DFT results

With HSE06, we obtain for ZnLuF5 (#15) a calculated band gap of 7.39 eV.
Calculations on C8H24Cl2CuN4O8 (#2) with HSE06+D3(BJ) (remark: doubtful: the cells may be in different spin or electronic states, so their differences needn't come from the stated change) yield a calculated band gap of 3.63 eV.
With OFR2, we obtain for Sn4AuCo2 (#166) a calculated band gap of 0.00 eV.
With PBEsol, we obtain for Al3GaInSb5 (#160) (R3m atomic arrangement with 7% mixed pairs) a calculated band gap of 0.00 eV.
With LDA, we obtain for NaBaCdSb (F-43m) a calculated band gap of 0.38 eV.
With HSE06, we obtain for In4CdSe7 (#15) (constrained to the CdGa4Se7 lattice) a calculated band gap of 1.42 eV.
Calculations on Ir6Ru2Cr (#12) with HSEsol yield a calculated band gap of 0.00 eV.
Calculations on stannite-type HgCu2GeS4 (-3% biaxial strain parallel to (110), zero out-of-plane strain) with HISS yield a calculated band gap of 1.73 eV. In experiments on unstrained HgCu2GeS4 (high-temperature orthorhombic, Pmn21), the band gap is 1.6 eV.
With HSE06, we obtain for In2Ga3Sb5 (Cm) a calculated band gap of 0.47 eV. When Ga0.6In0.4Sb (alloy, F-43m) is measured, the band gap is 0.4 eV (polycrystal, 300 K, electrical and optical).
Calculations on Ag2SrTe2 (#15) with HSE06 yield a calculated band gap of 1.82 eV.
Calculations on Hf2La2O5Se2 (#139) (biaxial ε_∥ = -1.5%, (001) plane) with HSE03 yield a calculated band gap of 2.44 eV.
With HSE06, we obtain for indium(III) antimonide (#63) ([010], [100] shear strain component = +3%) a calculated band gap of 0.00 eV. In experiments on unstrained InSb (zincblende, F-43m), the band gap is 0.17 eV (300 K).
With PBEsol, we obtain for dreyerite (BVO) a calculated band gap of 2.50 eV.
With DD-RSH-CAM, we obtain for TlScSe2O8 (#164) (constrained to the ScTlS2O8 lattice) a calculated band gap of 7.54 eV.
With OFR2, we obtain for Bi8Ga3In5 (#12) a calculated band gap of 0.00 eV.
Calculations on AuCu3-type Ga3Np with HSE06 yield a calculated band gap of 0.00 eV.